Simulation summary

N on O's site with added H near the interface of amorphous Al2O3 on ZnO(11-20), within ZnO, 2.3 Å from interface no. 1 | HSE06 (remark: one site in one model; the passivant doesn't stay bonded at the defect) | total spin moment in charge state +4: 2 μB | largest Hirshfeld atomic magnetic moment, on N, in charge state +4: 1.12 μB
CH₃CH* → CH₃C* + H* on the Al-terminated NiAl(100) surface | r²SCAN+rVV10//rev-vdW-DF2 (remark: the same calculation in rev-vdW-DF2 missed its lab check) | reaction barrier measured from the adsorbed reactant: 1.47 eV
antipolar o-ZrO₂ (Pbca) with Ce substituted at 6.25% of the cation sites, epitaxially strained to the (001) plane of the polar phase at +3% biaxial strain, in its own lowest-energy orientation, single Zr₃₀Ce₂O₆₄ SQS | r²SCAN+rVV10 (remark: not checked against measurements) | smallest of the three pseudocubic lattice parameters: 4.932 Å | bpc (apc ≤ bpc ≤ cpc): 5.240 Å | longest cell edge in the pseudocubic setting: 5.447 Å
amorphous In-Zn oxide (In:Zn = 1:2), O atom (neighbours Zn at 1.92 Å (which has 4 O), Zn at 1.94 Å (4 O), In at 2.09 Å (5 O), Zn at 2.10 Å (5 O)), defect-free, quenched sample 4, 1 eV broadening, energy scale calibrated to ZnO's measured peak | LAK with a full core hole on r²SCAN geometries (remark: such values missed their lab check; a learned potential made the glass) | photon energy at which the O K-edge absorption cross section first reaches 0.25 Mb: 532.12 eV | center of mass of the O K-edge XAS spectrum between 528 and 548 eV: 538.75 eV | 1st peak energy in O K-XANES (of 3 peaks): 534.5 eV | position of the 2nd of 3 oxygen K-edge absorption peaks: 540.7 eV | O K-edge absorption peak energy (3rd of 3 peaks): 546.8 eV
hexagonal SnAu (P6₃/mmc, #194), NiAs-type phase, under pure shear stress on (10-10) along [-12-10] | RPBE (remark: the same calculation in r2SCAN missed its lab check; the structure may change to another form before the highest stress; in r2SCAN an instability sets in before the peak) | ideal shear strength (ISS) taken as the first peak in true stress: 2.24 GPa
1.56 at.% Mn-substituted Ge (Fd-3m, impurity density 6.8×10²⁰ cm⁻³), regularly spaced neutral dopants, constrained to the pristine r2SCAN cell, no SO coupling, CBM assigned to the L point | HSE06 on r²SCAN geometries (remark: not checked against measurements; the band edge that is followed isn't the host's outermost in this method) | calculated Eg (undoped host): 0.734 eV
distorted form of the adsorbate-free c-TaN(100) surface, surface N atom (bonded to 2 Ta, and to C of the adsorbate; 0.8 Å above the adsorbate-free surface's top heavy atom) beside reacted CF2 (split into C (on N and Ta) and 2 × F (on Ta)), 0.65 nm⁻² coverage | PBEsol ΔSCF on r²SCAN+rVV10 geometries (remark: its lab check passed, but had no case like this; the thin slab distorts; the surface is metastable, as it has a lower form; the slab is probably too thin, so it may be 0.4 eV off; other products may be lower) | N 1s binding energy (referenced to the Fermi level, calibrated to one measured line): 397.48 eV | ΔBE(N 1s) vs. the substrate peak: -1.16 eV
the aqueous cleavage of the Si-N bond of Si(NH2)2(OH)-N(SiH3)2 (a cluster model of silicon nitride) by H3PO4 with H3O⁺, 3 further explicit waters, etchant at 1 mol/L, its parts already together, associative path | ωB97M-V/SMD//B3LYP-D4 (remark: this method missed its lab check) | electronic energy of the reactant complex relative to the isolated reactants: -92.5 kJ/mol | electronic energy of the Si–O bond-forming first transition state with respect to the separated reactants: -101.2 kJ/mol | first-intermediate (adduct) electronic energy relative to the free reactants: -117.1 kJ/mol | electronic energy of the second saddle point (H transfer) relative to the separated-reactant asymptote: -112.9 kJ/mol | electronic energy of the addition intermediate Int2 relative to the separated-reactant asymptote: -164.1 kJ/mol | ΔE_elec of TS3 relative to the reactant asymptote, Si-O bond formation and single H transfer: -129.2 kJ/mol
AlN(0001), with three F for every four top Al atoms, surface Al atom (bonded to 3 N, and to C of the adsorbate; 1.7 Å below the adsorbate-free surface's top heavy atom; Al-N 1.90 to 1.91 Å, Al-adsorbate C 2.08 Å) beside intact adsorbed GaMe3, coverage 1.00 per nm² | HSE06 ΔSCF on r²SCAN+rVV10 geometries (remark: its lab check passed, but had no case like this; the slab has an unscreened polarization field; the slab's own field lowers the top's lines by roughly 0.55 eV against the substrate's; its calibration, in a metal, may not carry over; at best metastable, as a reacted form is lower; a bond of the surface opens) | binding energy Eb of the aluminum 2p3/2 level with respect to the vacuum level of the surface without adsorbates (calibrated to one measured line): 79.92 eV
MgO, Na atom occupying a Mg lattice site paired with a Li atom occupying a Mg lattice site, charge -1, spin 1/2, about Cs symmetry, nucleus: O with 5 Mg at 2.07 to 2.10 Å and 1 Li at 2.14 Å, 3.07 Å from the atom with the most spin, mean of 2 alike | PBEsol on HSE06 geometries (remark: HSE06, which gave the structure, may spread the hole too far) | isotropic ¹⁷O hyperfine constant A_iso: -0.78 MHz | ¹⁷O anisotropic HFCC A_aniso (A∥ = A_iso + 2A_aniso): -4.97 MHz | e²qQ/h for ¹⁷O: -0.74 MHz | spin density integrated over the atom's Voronoi cell: 0.031 electrons
gas-phase reaction InCl₂I + HI → InClI₂ + HCl | ωB97M-V//ωB97X-D3(BJ) (remark: this method missed its lab check on activation energies) | enthalpy of the singlet transition state relative to the separated reactants at 298 K: -9.9 kJ/mol
product complex of the gas-phase ligand exchange Al(CH3)2Cl + Al(N(CH3)2)3 → Al(N(CH3)2)(CH3)Cl + Al(N(CH3)2)2(CH3), calculated as a singlet | ωB97X-D3(BJ) | entropy with respect to the infinitely separated reactants (298 K, 1 bar): -221.5 J/(mol K) | Al···N separation in the additional bonding contact between the reactants: 1.94 Å | Mayer bond order of the extra aluminum–nitrogen bond connecting the two reactant fragments: 0.67 | Hirshfeld partial charge summed over the first reactant's atoms: -0.20 e
Rh(acac)(CO)₂(ads) → Rh(acac)(CO)(ads) + CO(ads) on Rh(111) at a precoverage of 15.9 Zn nm⁻², 1.57 nm² cell, acac: acetylacetonate | RPBE//rev-vdW-DF2 (remark: it binds differently on the clean surface) | ETS(covered) − ETS(clean), both relative to the gas phase: 1.82 eV
reaction SiBr* + H* → HBr* + Si* on Mo/Si-terminated tetragonal MoSi2(110) | harmonic transition-state theory on r²SCAN+rVV10//rev-vdW-DF2 (remark: the same calculation in rev-vdW-DF2 missed its lab check on barriers; the path's real top is probably higher; only an estimate, as no saddle converged) | log10 k_fwd (s⁻¹ per site, unit coverages) at 200 °C: -0.9 | log10 k_fwd (s⁻¹ per site, unit coverages) at 300 °C: 1.4 | log10 k_fwd (s⁻¹ per site, unit coverages) at 400 °C: 3.1 | 300 °C reverse rate constant per site at unit coverages, log10(k/s⁻¹): 8.3
gas-phase reaction between IrCl₃ and SiCl₂ yielding the insertion product Ir(SiCl₃)Cl₂ | collision theory for hard spheres 5 Å across (remark: not checked against measurements; no saddle was found, and the real rate may be far lower; may be far slower at low pressure) | decadic logarithm of an upper limit on the reaction rate constant in cm³ per molecule per second at 100 °C in the high-pressure limit: -9.6 | decadic logarithm of an upper limit on the reaction rate constant in cm³ per molecule per second at 200 °C in the high-pressure limit: -9.5 | decadic logarithm of an upper limit on the reaction rate constant in cm³ per molecule per second at 300 °C in the high-pressure limit: -9.5 | decadic logarithm of an upper limit on the reaction rate constant in cm³ per molecule per second at 400 °C in the high-pressure limit: -9.5
P-doped silica glass (PSG, atomic P/Si = 1/8, Si₃₂P₄O₇₄ supercell), reaction Si-O + H2S → Si-SH + H-O of one molecule with one Si-O bond, at a typical Si–O–Si linkage of 158°, breaking bond 1.61 Å, target Si bonded to 4 O, leaving O to 2 Si | transition-state theory on r²SCAN+rVV10 (remark: not checked against measurements; the glass is a bond-switching model; no tunnelling or back reaction) | log10 prefactor (s⁻¹, incl. ZPE term, 900 °C): 11.7
substrate-free HfO₂ film 6 cation layers thick, cut parallel to the (001) plane of the monoclinic P21/c crystal, 2×1 cell, bare, 2 Dy on Hf sites and 1 O vacancy per 53 Å² cell, dopants in the outermost cation layer | r²SCAN on r²SCAN+rVV10 geometries (remark: the same calculation in r2SCAN+rVV10 missed its lab check) | segregation energy of Dy from the film's middle, negative if favorable: -1.011 eV per Dy
O₃ on the clean rutile GeO₂(110) surface, associative (non-dissociative) adsorption at 0.93 nm⁻² | r²SCAN+rVV10 (remark: depends on the slab's thickness) | adsorption energy (negative if bound): -0.86 eV
Ti(C₂H₅)Cl₃ + Zn(C₂H₅)₂ → Ti(C₂H₅)₂Cl₂ + Zn(C₂H₅)Cl (gas-phase ligand exchange) | r²SCAN-D4//ωB97X-D3(BJ) (remark: not checked against measurements; the saddle lies below the separated products; a lower saddle may exist) | enthalpy of the singlet transition state relative to the separated reactants at 298 K: -2.7 kJ/mol
GaN, O atom occupying a N lattice site paired with a Mn atom occupying a Ga lattice site, charge +1, spin 2, about Cs symmetry, nucleus: Mn with 3 N at 1.93 to 1.94 Å and 1 O at 2.15 Å, part of the defect and with the most spin | PBEsol on HSE06 geometries (remark: not checked against measurements) | e²Qq/h (⁵⁵Mn): 59.4 MHz
H₃PO₄-mediated scission of the Si–O bond of Si(CH₂CH₂CF₃)(OH)₂-OSiH₃, a cluster model of a low-κ film or a silane monolayer, in water, associative attack at 1 molar etchant, with 3 more water molecules included explicitly | ωB97M-V/SMD//B3LYP-D4 (remark: this method missed its lab check) | electronic energy of the reactant complex relative to the isolated reactants: -53.1 kJ/mol | ΔEel(separated reactants → TS1, Si–O formation + 2 H transfers): 9.1 kJ/mol | E_elec rel. to isolated reactants (INT, adduct): -6.1 kJ/mol | electronic energy of the second transition state (Si–O bond breaking) with respect to the isolated reactants: -6.0 kJ/mol | electronic energy ΔE of the product complex referenced to the free reactants: -43.0 kJ/mol
the reaction Ti(CH3CH(CH3)O)2* → Ti(CH3CH(CH2)O)(CH3CH(CH3)O)* + H* on Si/Ti-terminated Ti5Si3(0001) | rev-vdW-DF2 (remark: this method missed its lab check; the program warned about an electronic state) | reaction barrier measured from the adsorbed reactant: 0.53 eV
hexagonal Pd₂Si (P-62m, #189), Mg diffusing by the vacancy mechanism, replacing palladium, with a palladium-site vacancy as its partner | RPBE on r²SCAN geometries (remark: not checked against measurements; the whole cell distorts, so it may depend on the cell's size; activation energies built on it missed their lab check) | migration barrier within the (001) plane: 1.07 eV | upper-bound activation energy for migration in three dimensions: 1.36 eV | E_saddle,max (solute hops) − E_min (solute–vacancy pair): 0.42 eV
post-reactive complex for Hf(CH₃O)₄ + AlCl₃ → Hf(CH₃O)₃Cl + Al(CH₃O)Cl₂ (ligand exchange, gas phase), calculated as a singlet | PBE0-D3(BJ)//ωB97X-D3(BJ) (remark: not checked against measurements) | enthalpy change from the free reactants at 298 K: -250.1 kJ/mol